First-principles data

crystal & system & method & magnetic moment within the O's atomic spheres (at 68.89 fs) [μB] \\
\hline
rearranged form of bare monoclinic HfO2(001) & recoil ejection of O from the surface, outermost O atom with 2 O-Hf bonds to the surface, 10.43 eV recoil along the outward surface normal, 1.06 nm² cell, 0 K, single trajectory & r2SCAN molecular dynamics & 1.38 \\